4H-SiC (space group P63mc), vanadium (V, which isn't a vacancy) on Si's site next to interstitial H, 4H polytype, charge 0, spin 1, on the quasi-cubic site of Si, about Cs symmetry; r2SCAN on HSE06 geometries; summed spin population Σρ(C): 0.08 electrons; summed spin population Σρ(H): 0.09 electrons; summed spin population Σρ(Si): 0.13 electrons; summed spin population Σρ(V): 1.71 electrons